DFT results

According to r²SCAN, Mn<sub>5</sub>Co<sub>3</sub>Sb<sub>4</sub> [#160] has a net magnetization of 1.21 μB/atom.